Calculated properties

Task: estimate the r2SCAN+U result for iron trifluoride (Pmmm).
Answer: magnetization M 0.00 Bohr magnetons per atom

Q: What does r²SCAN give for Zr2Co2In (P4/mbm)?
A: The theoretical density is 7.91 g/cc, the cohesive energy is 4.99 eV per atom and the DOS at the Fermi level is 0.74 per eV per atom.

Task: estimate the PBE result for cubic perovskite RbPdF3.
Answer: formation energy per atom -1.86 eV per atom

Task: estimate the r2SCAN+rVV10 result for Bi2Cd2Se5 (P-3m1).
Answer: theoretical density 6.64 g/cc, signed distance to the hull of all other phases (positive above) 70 meV per atom and cohesive energy 2.86 eV per atom